## orthorhombic Be$_{2}$TeSe (space group Pca2$_{1}$, orthorhombic)
r2SCAN+rVV10 results
modulus of elasticity in shear: 49 GPa
Young's modulus (Y): 119 GPa